rhombohedral AgBiSe2 (R-3m), +3% uniaxial strain along [0001] by PBE → average transverse strain -0.945 %
MgO4Sn3 (Cm, #8), -1.2% uniaxial strain along [001] by PBE+D3(BJ) → average transverse strain 0.182 %
corundum-type dititanium trioxide (R-3c, #167), +1% uniaxial strain along [0001] by PBEsol → average transverse strain -0.321 %
MgO4Zn3 (P3m1, #156), +1% uniaxial strain along [0001] by PBEsol → average transverse strain -0.322 %
zinc silicon nitride (ZnSiN2) (P3m1, #156), -0.5% uniaxial strain along [0001] by PBEsol → average transverse strain 0.104 %
hafnium zirconate (HfZrO4) (I4_1/a, #88), -2.4% uniaxial strain along [001] by PBEsol → average transverse strain 0.282 %
BO4V (I-4, #82), -0.8% uniaxial strain along [110] by PBEsol → average transverse strain -0.077 %
TiZrS4 (P3m1), -1.5% uniaxial strain along [11-20] by PBE+D3(BJ) → average transverse strain 0.278 %
HfO6Pb2Ti (P4mm, #99), +1% uniaxial strain along [001] by PBEsol → average transverse strain -0.245 %
HfN2W (P-6m2, #187), +1.5% uniaxial strain along [1-100] by r2SCAN → average transverse strain -0.497 %
HfO4W (P4/mmm, #123), +0.75% uniaxial strain along [001] by PBEsol → average transverse strain -0.141 %
Mo2NbS8W (P3m1, #156), -0.75% uniaxial strain along [1-100] by PBE+D3(BJ) → average transverse strain 0.140 %
BaCrSb2 (I4/mmm, #139), +0.8% uniaxial strain along [001] by PBEsol → average transverse strain -0.252 %
BiCuOSe (P4/nmm, #129), -1.6% uniaxial strain along [100] by PBE (remark: doubtful) → average transverse strain 0.680 %
Hf4S2Se3Te3 (P3m1, #156), +1% uniaxial strain along [1-100] by PBE+D3(BJ) → average transverse strain -0.206 %
Au4BiIn (R3, #146), +1.5% uniaxial strain along [0001] by PBEsol → average transverse strain -0.616 %
LaPt5 (P6/mmm, #191), -1.6% uniaxial strain along [1-100] by r2SCAN → average transverse strain 0.530 %
Al2AsSb (P3m1, #156), +1% uniaxial strain along [1-100] by LDA → average transverse strain -0.249 %
aluminum(III) oxide (Al2O3) (R-3, #148), -1% uniaxial strain along [0001] by PBEsol → average transverse strain 0.133 %
ScTlMo2O8 (P-3m1), +1.2% uniaxial strain along [0001] by PBEsol → average transverse strain -0.171 %
INaSiSr2 (P4mm, #99), -1% uniaxial strain along [001] by PBEsol → average transverse strain 0.037 %
hcp Zn (P63/mmc), -1% uniaxial strain along [0001] by PBEsol → average transverse strain 0.124 %
Ge7Pb (P3m1, #156), +1% uniaxial strain along [0001] by PBE → average transverse strain -0.158 %
C2NbZr (R-3m, #166), +1.5% uniaxial strain along [0001] by PBE → average transverse strain -0.345 %